Calculated properties

crystal & symmetry & system & functional & remark & enthalpy of formation [eV per atom] \\
\hline
Bi$_2$Sb$_2$SeTe$_5$ & Pm, monoclinic & - & LDA & - & -0.17 \\
In5GaAs6 & Cm & - & GGA-PBE & - & -0.25 \\
rubidium metaarsenite & Pbcm, orthorhombic & - & MACE-MPA-0+D3(BJ) (machine-learned potential) & - & -1.70 \\
Li$_2$TaSbO$_6$ & R$\bar{3}$, rhombohedral & - & r²SCAN & - & -2.38 \\
Al$_2$CS & P3m1, trigonal & - & LDA & doubtful: it includes the strain energy of another functional's geometry & -0.50 \\
ordered Si$_{0.5}$Ge$_{0.5}$ & Pm, monoclinic & - & PET-OMAD-S (machine-learned potential) & - & 0.01 \\
SnPtS$_4$ & P2/m, monoclinic & nanosheet, 1 layer & LDA & doubtful: it includes the strain energy of another functional's geometry & -0.50 \\
Cs$_2$Ag$_4$Cl$_4$IBr & Pm, monoclinic & - & GGA-PBEsol & - & -0.97 \\